At the DFT-r2SCAN level, a NiSrGe2(001) slab (Cmcm) (6.3 Å film) shows a surface formation energy of 1.00 J m⁻².
At the DFT-r2SCAN level, a ScBN2(11-20) slab (P3m1) (6.1 Å film) shows a surface formation energy of -1.02 J m⁻².
At the DFT-HSE06 level, a NbCrCN(11-20) slab (R3m) (9.2 Å film) (remark: doubtful: it includes the strain energy of another functional's geometry) shows a surface formation energy of 3.69 J m⁻².
At the DFT-PBEsol level, an Al3CuPd4(110) slab (P4/mmm) (10.7 Å film) shows a surface formation energy of 1.47 J m⁻².
At the PET-OMAD-S (machine-learned potential) level, a diyttrium carbide electride(11-20) slab (R-3m) (8.9 Å film) shows a surface formation energy of 1.16 J m⁻².
According to r2SCAN+SOC, a WTa11(010) slab (Cmmm) (20.8 Å film) (remark: doubtful: it includes the strain energy of another functional's geometry) has a surface formation energy of 2.60 J m⁻².
According to PET-OMAD-S (machine-learned potential), the (110) surface of Sc3RhGa2 (P4/mmm) (4.6 Å film) has a surface formation energy of 1.37 J m⁻².
According to DFT-HSE06, the (110) surface of YScInAl (F-43m) (7.5 Å film) (remark: doubtful: it includes the strain energy of another functional's geometry) has a surface formation energy of 1.09 J m⁻².
At the r2SCAN+D3(BJ) level, the (001) surface of MoAl2 (Cmcm) (9.2 Å film) shows a surface formation energy of 2.75 J m⁻².
According to PET-OMat-S (machine-learned potential), a Cr5W(110) slab (C2/m) (11.0 Å film) has a surface formation energy of 3.32 J m⁻².
According to DFT-r2SCAN, the (001) surface of BiAlO3 (Pcca) (14.7 Å film) has a surface formation energy of 1.70 J m⁻².
According to vdW-DF-cx, an ordered Rb0.5K2.5P(11-20) slab (P3m1) (14.1 Å film) (remark: doubtful: it includes the strain energy of another functional's geometry) has a surface formation energy of 0.41 J m⁻².
According to DFT-HSE06, an IrPTe(010) slab (Pca2_1) (6.1 Å film) has a surface formation energy of 0.84 J m⁻².
At the DFT-PBEsol level, a SnAuAs(100) slab (C2) (13.3 Å film) shows a surface formation energy of 0.44 J m⁻².
At the optPBE-vdW level, the (010) surface of LiLa2SbO6 (P21/c) (8.6 Å film) (remark: doubtful: it includes the strain energy of another functional's geometry) shows a surface formation energy of 1.28 J m⁻².
According to DFT-PBEsol, a Cu4PdY5(110) slab (P4/mmm) (9.7 Å film) has a surface formation energy of 1.19 J m⁻².
According to EAM (force field), a Cu2Ag(11-20) slab (P-3m1) (4.0 Å film) has a surface formation energy of 1.25 J m⁻².
According to DFT-PBEsol, an In6N3PAs2(10-10) slab (P31m) (11.5 Å film) has a surface formation energy of 0.21 J m⁻².
According to DFT-r2SCAN, a Zr2Mn2CGe2(100) slab (I4/mmm) (9.5 Å film) has a surface formation energy of 1.81 J m⁻².
According to DFT-HSE06, an InAu(10-10) slab (P6_3/mmc) (14.9 Å film) (remark: doubtful: it includes the strain energy of another functional's geometry) has a surface formation energy of 0.60 J m⁻².
At the r2SCAN+SOC level, a Ga2ZnAu2La(11-20) slab (P-3m1) (8.7 Å film) shows a surface formation energy of 1.03 J m⁻².
According to SOGGA, a CrMo2(0001) slab (P-3m1) (5.3 Å film) has a surface formation energy of 3.39 J m⁻².
At the r2SCAN+D3(BJ)+SOC level, a CaSrSb(100) slab (I4/mmm) (4.8 Å film) (remark: doubtful: it includes the strain energy of another functional's geometry) shows a surface formation energy of 0.65 J m⁻².
According to DFT-PBEsol, the (001) surface of LaRhSi2 (Cmcm) (8.4 Å film) has a surface formation energy of 1.43 J m⁻².
According to optB86b-vdW, a NaCsPH(11-20) slab (P3m1) (20.3 Å film) (remark: doubtful: it includes the strain energy of another functional's geometry) has a surface formation energy of 0.42 J m⁻².
According to PET-OMat-S (machine-learned potential), an AlIn4N2As3(11-20) slab (R3m) (5.9 Å film) has a surface formation energy of 0.46 J m⁻².
According to HSEsol, the (10-10) surface of IrCo2NiGa4 (R-3m) (3.6 Å film) (remark: doubtful: it includes the strain energy of another functional's geometry) has a surface formation energy of 1.72 J m⁻².
At the vdW-DF2 level, a Pd2Co3Fe(11-20) slab (P3m1) (7.8 Å film) (remark: doubtful: it includes the strain energy of another functional's geometry) shows a surface formation energy of 1.24 J m⁻².
At the DFT-PBEsol level, a CoLaC(010) slab (P2_1/c) (12.5 Å film) shows a surface formation energy of 1.63 J m⁻².
At the HSEsol level, a PtCaSi(001) slab (P2_13) (12.6 Å film) (remark: doubtful: it includes the strain energy of another functional's geometry) shows a surface formation energy of 1.46 J m⁻².
At the Stillinger-Weber (force field) level, a Hg2CdSe3(010) slab (Cc) (13.0 Å film) shows a surface formation energy of 0.65 J m⁻².
At the DFT-PBEsol level, a PtCa2O4(100) slab (Pbam) (8.6 Å film) shows a surface formation energy of 1.88 J m⁻².